DFT results

Calculations on ZrHCl (space group R-3m) with r2SCAN yield a mass per unit volume of 4.48 g cm⁻³, an energy above the convex hull of competing phases of 55 meV atom⁻¹, a cohesive energy Ec of 4.35 eV atom⁻¹ and an electronic DOS g(EF) of 0.28 per eV per atom.
With r2SCAN, we obtain for cubic AuNb₃Zn (space group P2₁3, cubic) a mass per unit volume of 10.63 g cm⁻³, an energy above the convex hull of competing phases of 50 meV atom⁻¹, a cohesive energy Ec of 4.97 eV atom⁻¹ and an electronic DOS g(EF) of 0.73 per eV per atom.
Calculations on HoNbO4 (space group C2/c) with r2SCAN yield a mass per unit volume of 7.35 g cm⁻³ and an energy above the convex hull of competing phases of -117 meV atom⁻¹.
Calculations on monoclinic CsGeInTe₄ (space group P2, monoclinic) with r2SCAN+rVV10 yield a mass per unit volume of 4.73 g cm⁻³, an energy above the convex hull of competing phases of 87 meV atom⁻¹ and a cohesive energy Ec of 2.96 eV atom⁻¹.